Simulation summary

Formula; System; Theory; Remark; Result
bare α-Al2O3(0001); reaction SiCl4 → SiCl3* + Cl* (dissociative adsorption), cell area 1.37 nm²; r²SCAN+rVV10; -; "TS bond length of the new Si-O bond 2.47 Å; TS bond length of the new Cl-Al bond 2.32 Å; TS bond length of the scissile Si-Cl bond 2.12 Å; lower bound on the magnitude of the TS imaginary frequency 215 cm-1"
Si(100)-(2×1), with one I on each dimer atom; etch step (*Si)2(*SiI)SiI + H2O(g) → (*Si)2SiI(OH) + *SiHI (H2O breaking the Si-Si dimer bond), 1.18 nm² cell; r²SCAN+rVV10; includes the strain of a crowded layer; "Si-O distance at the transition state (a bond that the reaction forms) 1.78 Å; Si-H distance at the transition state (a bond that the reaction forms) 1.78 Å; scissile O–H bond length in the transition structure 1.19 Å; scissile Si–Si bond length in the transition-state geometry 3.09 Å; lower bound on the magnitude of the TS imaginary frequency 1084 cm-1"